DFT results

We ran DFT-HSE06 on AuP10 (space group P-1) and found that its theoretical band gap Eg is 1.52 eV.

We ran r2SCAN+rVV10 on monoclinic Tl3Bi2InTe6 (space group C2/m, No. 12) and found that its theoretical band gap Eg is 0.22 eV.

When tetragonal scandium nickel borocarbide (ScNi2B2C) (space group I4/mmm, No. 139) is calculated with DFT-r2SCAN, the theoretical band gap Eg is 0.00 eV. In experiments on it, the band gap is 0 eV (a metal, no gap).

When triclinic C8H15FN6O4S (space group P-1, No. 2) is calculated with DFT-HSE06, the theoretical band gap Eg is 4.54 eV.

We ran r2SCAN+rVV10 on trigonal silver bismuth selenide (AgBiSe2) (space group P-3m1, No. 164) and found that its theoretical band gap Eg is 0.61 eV.

We ran DFT-r2SCAN on hexagonal SrCu3Ag2 (space group P6/mmm, No. 191) and found that its theoretical band gap Eg is 0.00 eV.

We ran DFT-HSE06 on rhombohedral Na4CrTi3S8 (space group R3m, No. 160) and found that its theoretical band gap Eg is 1.23 eV.

When rhombohedral SnGe6Te8 (space group R-3, No. 148) is calculated with DFT-HSE06, the theoretical band gap Eg is 0.24 eV.

We ran DFT-r2SCAN on orthorhombic SrPt5Au7 (space group Imm2, No. 44) and found that its theoretical band gap Eg is 0.00 eV.

When SrV(BO3)2 (space group P-1) is calculated with DFT-HSE06, the theoretical band gap Eg is 2.93 eV.

We ran DFT-HSE06 on monoclinic RbAgHCl3 (space group C2/m, No. 12) and found that its theoretical band gap Eg is 4.31 eV.

When ScTe2 (space group Cmcm) is calculated with DFT-HSE06, the theoretical band gap Eg is 0.00 eV.